Calculated properties

* Ga4Al2Sb5As (C222): PBEsol calculated energy band gap 0.00 eV
* InGaAl4P2As4 (Cm), +3% biaxial strain in the (100) plane: PBEsol calculated energy band gap 1.02 eV